Computed values

Compound; Space group; System; Method; Remark; Energy of substitution [eV]
L12 Cu3Pt; -; gallium incorporated on the platinum sublattice (Ga_{Pt}), 1-in-8 replacement; PET-OMat-S (machine-learned potential); -; 0.0
SnRu3Sc2; P-3m1, #164; silver incorporated on the ruthenium sublattice (Ag_{Ru}) (next to 6 Sc and 2 Sn), 1-in-18 replacement; MACE-MPA-0 (machine-learned potential); -; 0.4
Ag5La; P6/mmm, #191; copper incorporated on the silver sublattice (Cu_{Ag}) (6-fold site), 1-in-30 replacement; SevenNet-l3i5 (machine-learned potential); -; 0.1
C15 Co2Ti; Fd-3m, #227; barium incorporated on the titanium sublattice (Ba_{Ti}), 1-in-8 replacement; r2SCAN+SOC; -; 4.3
AlB2-type zirconium diboride; -; iron incorporated on the zirconium sublattice (Fe_{Zr}), 1-in-8 replacement; MS0; doubtful: it includes the strain energy of another functional's geometry; 3.8
Ir3Sc5; P-1, #2; titanium incorporated on the scandium sublattice (Ti_{Sc}) (site 2 of 3), 1-in-20 replacement; r2SCAN+SOC; doubtful: it includes the strain energy of another functional's geometry; 0.6
Al2AgSc2; P4/mbm, #127; gold incorporated on the silver sublattice (Au_{Ag}), 1-in-6 replacement; HSE06; -; -1.2
PdCoFe6; R-3m, #166; manganese incorporated on the iron sublattice (Mn_{Fe}) (next to 1 Co, 10 Fe and 3 Pd), 1-in-24 replacement; r²SCAN; -; 0.0
Ti2Si3C5; Imm2, #44; germanium incorporated on the carbon sublattice (Ge_{C}) (next to 4 Si), 1-in-25 replacement; r2SCAN+rVV10+SOC; doubtful: it includes the strain energy of another functional's geometry; 2.6
Mo2MgO5; Cmcm, #63; sulfur incorporated on the oxygen sublattice (S_{O}) (next to 1 Mg and 3 Mo), 1-in-30 replacement; r²SCAN; doubtful: the cells may differ in a second way, such as a distortion that only some of them made, so their differences needn't come from the stated change; 2.1
WTi7C6N2; Pm, #6; molybdenum incorporated on the titanium sublattice (Mo_{Ti}) (site 1 of 7), 1-in-14 replacement; PBEsol; -; 1.7
cubic perovskite BaNbO3; Pm-3m; Cd substituting for Nb, 1 in 8; PBEsol; -; 3.5
ordered Sn0.2Si0.8; Cm, #8; germanium incorporated on the silicon sublattice (Ge_{Si}) (site 2 of 5), 1-in-24 replacement; PBEsol; -; 0.0
FeMn3Ti4; P4/mmm, #123; zirconium incorporated on the titanium sublattice (Zr_{Ti}) (next to 8 Mn), 1-in-16 replacement; SevenNet-0 (machine-learned potential); -; 0.9
GeSe2; I-42d; In substituting for Ge, 1 in 16; LDA; doubtful: it includes the strain energy of another functional's geometry; 0.2
Al2NiPt3; C2/m, #12; silver incorporated on the platinum sublattice (Ag_{Pt}) (next to 6 Al, 2 Ni and 4 Pt), 1-in-18 replacement; r²SCAN; -; 1.6